amorphous InGaZnO4 with a low mass density of 5.53 g cm⁻³, O atom (neighbours Ga at 1.84 Å (which has 4 O), Ga at 1.85 Å (4 O), Zn at 2.05 Å (5 O); 3.44 Å from the defect) at an O vacancy (charge 0; the missing O was bonded to 2 In and 1 Ga; nearest metals In at 1.5 Å, In at 2.0 Å, Ga at 2.9 Å, Ga at 3.2 Å and In at 3.2 Å), broadened by 1 eV, energy scale aligned to the experimental peak of ZnO; r²SCAN with half a core hole (remark: not checked against measurements; a learned potential made the glass); O K-edge XAS peak cross-section (1st of 4 peaks) 1.09 Mb; σ_peak (O K-edge, 2nd of 4 peaks) 1.12 Mb; O K-edge XANES peak cross-section (peak 3 of 4) 0.78 Mb; absolute height of the 4th of 4 oxygen K-edge XAS peaks 0.48 Mb
gas-phase reaction GeH3(NiPr2) → GeH2 + HNiPr2; transition-state theory on ωB97M-V//PBE0-D3(BJ) (remark: not checked against measurements); log10 of the HPL rate constant k∞ in s⁻¹ at 200 °C -10.8; log10 of the HPL rate constant k∞ in s⁻¹ at 300 °C -6.6; log10 of the HPL rate constant k∞ in s⁻¹ at 400 °C -3.6
α-cristobalite SiO2(101) with a surface fluorine density of 4.9 nm⁻², etch step (*O)SiF3 + CHF3(g) → *OCHF2 + SiF4(g) (CHF3 breaking the last Si-O back bond; once the site has reacted with 2 HF), simulation box with 1.63 nm² in-plane area; HSE06-D3(BJ)//r²SCAN+rVV10 with a CCSD(T) cluster correction (remark: r2SCAN+rVV10 missed its lab check on barriers); activation energy from the adsorbed state 2.85 eV; E_TS (relative to separated reactants) 2.70 eV; ΔE‡_rev (adsorbed products → TS) 2.92 eV; overall activation energy (maximum energy rise from any state to any later state, desorption included) 2.85 eV
TiO2 in the rutile structure with Y on 2 of the Ti sites and 1 O site left vacant in 8 formula units, lowest-energy configuration found, (110) film under -2% biaxial strain, space group P1; r²SCAN+rVV10 (remark: not checked against measurements; for one orientation of the dopants); O contribution to the valence band maximum 0.98; relative contribution of Ti orbitals to the CB edge 0.93; relative contribution of O orbitals to the CB edge 0.05
amorphous 10:1:1 indium-gallium-zinc oxide, 12 O atoms (those within 4 Å of the defect) at an O vacancy (charge +2; the missing O was bonded to 3 In and 1 Zn; nearest metals Zn at 2.1 Å, In at 2.2 Å, In at 2.3 Å, In at 2.3 Å and Ga at 3.4 Å); DFT-r2SCAN (remark: not checked against measurements; a learned potential made the glass; without the cell's charged background, about 0.2 eV higher per unit of positive charge); average initial-state O 1s core-level binding energy shift relative to the same atoms in the defect-free structure 0.20 eV
gaseous Fe(iPr-amd)3, iPr-amd: N,N'-diisopropylacetamidinato; ωB97M-V//PBE0-D3(BJ) (remark: a ground state's spin is unsure); energy of the doublet relative to the sextet 16.3 kJ/mol; energy of the quartet relative to the sextet 46.5 kJ/mol
B4 ZnO, hydrogen interstitial (H_i), charge +1, atom: O with 1 H at 0.97 Å and 3 Zn at 2.05 Å, 1.0 Å from the defect; PBEsol ΔSCF on r²SCAN geometries (remark: such values missed their lab check; r2SCAN's shift here is over 25% off that measured for like bonds); O 1s core-level shift (CLS) referenced to the ideal bulk crystal 2.13 eV
amorphous Si3N4 surface with 4.3 NH2 and 4.3 NH groups per nm², C atom (bonded to 3 H and Al; one of 2 alike) of intact adsorbed AlMe2Cl, surface coverage 0.86 nm⁻²; r²SCAN ΔSCF on r²SCAN+rVV10 geometries (remark: its lab check passed, but had no case like this; one small patch, and a learned potential made the glass; the surface is metastable, as it has a lower form); carbon 1s ionisation energy referred to the adsorbate-free surface's vacuum level after calibration against a single measured line 287.07 eV
clean CoSi2(111) with the surface stacking sequence Si/Co/Si, surface Si atom (bonded to 3 Co and 2 Si, and to F of the adsorbate; level with the adsorbate-free surface's top heavy atom; one of 2 alike) beside intact adsorbed TiF4, surface coverage 0.91 nm⁻²; RPBE ΔSCF on r²SCAN+rVV10 geometries (remark: its lab check passed, but had no case like this); Fermi-referenced Si 2p3/2 XPS binding energy calibrated to a single measured peak 99.88 eV; Si 2p3/2 CLS relative to the substrate component 0.39 eV
reaction W((CH3)3CN)(N(CH3)2)* → W(N(CH3)2)* + (CH3)3CN* on Si-terminated tetragonal WSi2(112); rev-vdW-DF2 (remark: this method puts whole depositions too far uphill); reaction energy E_rxn, non-interacting separate adsorbates 0.25 eV
diamond cubic Si (space group Fd-3m), gallium on a lattice site neighboring nitrogen on a lattice site (Ga_Si–N_Si), charge 0, atom: Si with 1 N at 1.87 Å and 3 Si at 2.38 to 2.43 Å, 1.9 Å from the defect; HSE06 ΔSCF on r²SCAN geometries (remark: such values missed their lab check; one k-point can split like atoms by about 0.3 eV; the frozen core may make Si's shifts 10 to 20% too large); Si 2p core-level shift (CLS) referenced to the ideal bulk crystal 1.09 eV
wurtzite-structure AlN with 8.33% of its cation sites occupied by Lu, 0 GPa, one Al44Lu4N48 quasirandom supercell, lowest of the unconstrained ferroelectric switching paths found, 48 formula units; DFT-PBEsol (remark: not checked against measurements); ferroelectric switching energy barrier 75.3 meV per formula unit
the reaction Al(CH3)2Cl* → Al(CH3)2* + Cl* on Ni(111); harmonic transition-state theory on r²SCAN+rVV10//rev-vdW-DF2 (remark: the same calculation in rev-vdW-DF2 missed its lab check on barriers; the path may not begin at the reactant's pose; it probably has a faster way to split); log10 of the reverse rate constant in s⁻¹ at 300 °C, per site at unit coverages 11.1; reactive sticking coefficient at 300 °C (log10) 0.0
TiN (space group Fm-3m), free-standing 0.57 nm diameter [110] nanowire, 8 atoms per repeat, as Ti4N4; RPBE on rescaled r²SCAN geometries (remark: not checked against measurements); formation energy per atom relative to the parent bulk crystal at 0 K 0.934 eV/atom; surface excess energy based on nominal area at 0 K 2.20 J m⁻²
In-Zn-O in the amorphous phase (In:Zn at. ratio 1:1), O atom (bonded to 3 In; to 4 In without the defect; 1.36 Å from the defect) at interstitial H (charge +1; as a hydroxyl; nearest metals In at 2.6 Å, In at 2.6 Å, In at 2.7 Å, In at 2.8 Å and In at 2.8 Å); DFT-r2SCAN (remark: not checked against measurements; a learned potential made the glass; includes a lasting rearrangement of the glass; without the cell's charged background, about 0.2 eV higher per unit of positive charge; with the core hole its sign may differ); O 1s BE shift (initial state only) vs. mean O BE of the defect-free film 0.38 eV; O 1s binding energy shift in the initial-state approximation, relative to the same atom without the defect -0.35 eV
corundum (Al2O3), germanium atom occupying an aluminum lattice site neighboring a vacant aluminum site (Ge_Al–Va_Al), -1 charge state, S = 1/2, symmetry close to C1; PBEsol on HSE06 geometries; net spin magnetization summed over all Al sites -0.01 electrons; net spin magnetization summed over all Ge sites 0.00 electrons; net spin magnetization summed over all O sites 1.01 electrons
polar orthorhombic (Pca21) HfO2 with Al on 12.5% of the cation sites and compensating vacancies on 3.12% of the O sites, stress-free, one quasi-random Hf28Al4O62 cell; DFT-PBEsol (remark: not checked against measurements; a more distorted form of the stress-free polar phase is lower); direction-averaged optical permittivity 4.88
one H2O molecule on free-standing monolayer h-BN with a ten-atom hole (two fused rings) whose 8 rim atoms each carry one H, the relaxed defect's two sides differ, and one is called the upper, at the transition state for passing through; r²SCAN+rVV10 (remark: the molecule can also react with the sheet; within the noise); imaginary frequency along the reaction coordinate with the sheet fixed 98 cm-1
Ga(GeH3)Cl2 → Ga(GeH3)Cl + Cl (gas phase); r²SCAN-D4//ωB97X-D3(BJ) (remark: not checked against measurements); bond dissociation energy at 0 K 4.21 eV
3R-MoS2 (space group R3m), Re on Mo's site, with the pure elements as reservoirs; rev-vdW-DF2 with HSE06 band edges (remark: not checked against measurements); energy of defect formation with the Fermi level at the gap centre 1.66 eV; lowest-formation-energy charge state at midgap 1 e
an isolated pair of neutral Cd and In atoms, lowest electronic state found, spin-unrestricted; scalar-relativistic ωB97M-V (remark: unlike r2SCAN's); net unpaired electron count at an internuclear distance of 0.5 Å 3
amorphous In-Ga-Zn oxide (In:Ga:Zn = 2:1:3), O atom (bonded to 1 In, 1 Ga and 2 Zn; to 2 In and 2 Zn without the defect; 2.74 Å from the defect) at an O vacancy holding one H (charge +1; as H on metal; the missing O was bonded to 1 In and 2 Zn; nearest metals Zn at 2.0 Å, Zn at 2.2 Å, In at 2.5 Å, Zn at 3.0 Å and In at 3.1 Å); LAK on r²SCAN geometries (remark: such values missed their lab check; a learned potential made the glass); C_Q(¹⁷O) -2.20 MHz
gaseous PdCpF, name: (cyclopentadienyl)fluoropalladium; r²SCAN-D4//ωB97X-D3(BJ) (remark: a ground state's spin is unsure); singlet energy relative to the triplet (without ZPE) 0.24 eV
the reaction AlH2(CH3)* → AlH2* + CH3* on Al/Ir-terminated IrAl(110); harmonic transition-state theory on RPBE//rev-vdW-DF2 (remark: the barrier may be far too high, as the path may not begin at the reactant's lowest pose); reactive sticking coefficient at 300 °C (log10) 0.0
bond scission of adsorbed CNH that gives CN* and H* on cobalt (0001); RPBE//rev-vdW-DF2 (remark: not checked against measurements); reaction energy E_rxn, non-interacting separate adsorbates -0.18 eV
a free-standing (101) film of 8 cation layers cut from non-polar orthorhombic (Pbcn) ZrO2, indexed on a 5.0 × 5.6 × 5.2 Å cell, with 3 H2O taken up on each face per 41 Å² cell; one-shot HSE06 on r²SCAN+rVV10 orbitals and geometries (remark: not checked against measurements); energy of the parent bulk crystal relative to the bulk monoclinic (P21/c) phase 108.6 meV per cation
complex of added hydrogen and a trivalent carbon center (back-bonded to three Si) near the interface in SiO2-covered polar-face 4H-SiC, 0.9 Å from the SiO2/4H-SiC(000-1) C-face interface (interface 2), on the 4H-SiC side; DFT-r2SCAN (remark: one site in one model; a lower structure may be missing; the same calculation in HSE06 missed its lab check); detachment energy of hydrogen as a free atom, with the charge state staying at 0 4.38 eV; binding energy with respect to free atomic hydrogen (positive when bound) for E_F at the valence band edge of 4H-SiC 4.38 eV; energy released on binding a free H atom with the Fermi level in the middle of the 4H-SiC band gap 4.38 eV; BE w.r.t. free H atom (positive = bound, E_F at 4H-SiC CB edge) 3.25 eV
first intermediate in the aqueous cleavage of the Si-O bond of Si(OSiH3)(OH)2-OSiH3 (a cluster model of SiO2) by HF with H3PO4, 3 further explicit waters, etchant at 1 mol/L, its parts already together, associative path; at this point: adduct; B3LYP-D4/C-PCM; distance between the central Si and the leaving O 1.786 Å; new Si–F bond length 1.751 Å; entering group–reaction centre–leaving group bond angle 179 degrees
bare Cu(111) slab, reaction [C2H3O2]* + Hf(NEtMe)4 → NEtMe* + [C2H3O2]Hf(NEtMe)3* (Hf(NEtMe)4 = tetrakis(ethylmethylamido)hafnium) at a full inhibitor layer of acetic acid (bound by AcOH → C2H3O2* + ½ H2; 6.7 per nm²), less one molecule per cell,, 1.48 nm² surface unit cell, gas-phase pressure of 10 Pa; transition-state theory on optB88-vdW//r²SCAN+rVV10 (remark: not checked against measurements; a product has no bond to the surface, and might desorb; an unconfirmed saddle; with estimated vibrations); common logarithm of the net per-site reaction rate in s⁻¹ at 150 °C, competition from other reactions ignored -12.0; common logarithm of the net per-site reaction rate in s⁻¹ at 250 °C, competition from other reactions ignored -10.5; common logarithm of the net per-site reaction rate in s⁻¹ at 350 °C, competition from other reactions ignored -9.5
amorphous Hf2Si2O5N2, reaction Hf-O + H2O → Hf-OH + H-O of one molecule with one Hf-O bond, at one 1.89 Å bond picked as typical, with the attacked Hf bonded to 3 O and 2 N, and the leaving O to 1 Si and 1 Hf at an angle of 157° to the bond; PBE0-D3(BJ) on r²SCAN+rVV10 geometries (remark: a learned potential made the glass); calculated E_g(Γ) before the molecule arrives 4.96 eV; calculated supercell band gap at Γ with the unreacted molecule nearby 4.97 eV
one Mo atom on free-standing graphene with a six-atom hole (one ring) whose 6 rim atoms are replaced by O; r²SCAN+rVV10 (remark: this method missed its lab check); maximum binding energy over all sites, relative to the free atom (positive = bound) 1.99 eV; E_TS (through-sheet penetration, free atom = 0) -0.21 eV; formation energy at the most stable site, referenced to bulk Mo 4.00 eV; energy at the through-sheet saddle point with respect to bulk molybdenum 5.78 eV; energy relative to an adatom on the pristine sheet at its deepest site -1.70 eV; energy of the penetration transition state referenced to the adatom on the pristine sheet 0.08 eV
the reaction CH3CH2CH2C* → CH3CH2CHC* + H* on Ir(111); rev-vdW-DF2 (remark: not checked against measurements); reaction energy E_rxn, non-interacting separate adsorbates -0.01 eV